DFT-r2SCAN run on Ga₄GeSb₂Se (I-42m) finished: thermal expansion contribution to the band gap temperature coefficient at 300 K = -0.12 meV/K, band gap shift due to zero-point lattice expansion = -18 meV, implicit (lattice dilation) shift of Eg at 300 K from its static-lattice value = -42 meV
DFT-r2SCAN run on CaY₂O₄ (Fd-3m) finished: rate of change of band-gap energy with temperature at 300 K = -0.60 meV/K, energy gap shift due to zero-point motion = -455 meV, band gap renormalization at 300 K = -525 meV, ΔEg (0 K → 300 K) = -70 meV, orientationally averaged clamped-ion permittivity = 3.50
DFT-r2SCAN run on AgCu₂PS₄ (Pmn2₁) finished: thermal expansion contribution to the band gap temperature coefficient at 300 K = -0.16 meV/K, band gap shift due to zero-point lattice expansion = -32 meV, implicit (lattice dilation) shift of Eg at 300 K from its static-lattice value = -62 meV
DFT-r2SCAN run on Ag₂SnGeS₄ (Pmn2₁) finished: thermal expansion contribution to the band gap temperature coefficient at 300 K = -0.06 meV/K, band gap shift due to zero-point lattice expansion = -2 meV, implicit (lattice dilation) shift of Eg at 300 K from its static-lattice value = -20 meV
DFT-r2SCAN run on orthorhombic dysprosium orthoaluminate (remark: 4f levels left out) finished: (∂Eg/∂T)_V at 300 K = -0.74 meV/K, constant-volume zero-point band-gap renormalisation = -578 meV, fixed-lattice el-ph ΔEg(300 K) including ZPR = -694 meV
DFT-r2SCAN run on bismuth oxyselenide (I4/mmm) finished: (∂Eg/∂T)_V at 300 K = 0.06 meV/K, constant-volume zero-point band-gap renormalisation = -107 meV, fixed-lattice el-ph ΔEg(300 K) including ZPR = -67 meV
DFT-r2SCAN run on rock-salt magnesium monoxide finished: (∂Eg/∂T)_V at 300 K = -0.47 meV/K, constant-volume zero-point band-gap renormalisation = -566 meV, fixed-lattice el-ph ΔEg(300 K) including ZPR = -623 meV
DFT-r2SCAN run on Ga8SbAs7 (F-43m) finished: thermal expansion contribution to the band gap temperature coefficient at 300 K = -0.11 meV/K, band gap shift due to zero-point lattice expansion = -24 meV, implicit (lattice dilation) shift of Eg at 300 K from its static-lattice value = -43 meV